When a surface In atom (bonded to 5 O; 1.5 Å below the adsorbate-free surface's top heavy atom) beside the adsorbed product of the step O-Sn(NMe2)3* + H2O → O-Sn(NMe2)2(OH)* + HNMe2 (earlier: Sn(NMe2)4 binds at O-H and loses NMe2 as HNMe2) on hydroxylated (111)-oriented slab of bixbyite In₂O₃ with 3.4 bridged OH groups per nm² (coverage 0.56 per nm²) is calculated with PBEsol ΔSCF on r²SCAN+rVV10 geometries (remark: its lab check passed, but had no case like this; its calibration, in a metal, may not carry over; the product may have lower forms), the BE(In 3d5/2) relative to E_vac of the surface prior to adsorption (single-line experimental calibration) is 448.60 eV.